DFT results

We ran r²SCAN on monoclinic HfO$_2$, space group P21/c, doped with aluminum (6.25% of cation sites) and containing 1.56% compensating oxygen vacancies (film constrained in plane to the (001) net of the polar phase, biaxially strained by 0%, own lowest-energy orientation, alloy modeled by one Hf$_{30}$Al$_2$O$_{63}$ SQS) (remark: not checked against measurements) and found that its mean static dielectric constant at fixed strain is 17.4, its static κ normal to the film at fixed strain, long axis out-of-plane, 2-fold axis in-plane is 14.9, its direction-averaged optical permittivity is 4.47, its lowest eigenvalue of the clamped static dielectric tensor is 14.6, its intermediate principal clamped static permittivity ε^S is 18.4 and its maximum principal static dielectric constant, strain-clamped is 19.2.